B3LYP-D4/C-PCM with 12 explicit outer waters gives [Al(C2H6O7P2)(H2O)5]⁺ dissolved in water (octahedral, singlet, ligand bound by 1 phosphoryl O, protonated at alcohol O and phosphoryl O ×2; ligand, in any protonation state: 1-hydroxyethane-1,1-diphosphonate) an average Al–O(phosphoryl) bond length of 1.847 angstrom, a d_avg(Al–OH₂) of 1.914 angstrom, a number of hydrogen bonds accepted from the solute by outer-shell water molecules of 10 and a number of solute–outer water hydrogen bonds with the solute as acceptor of 6.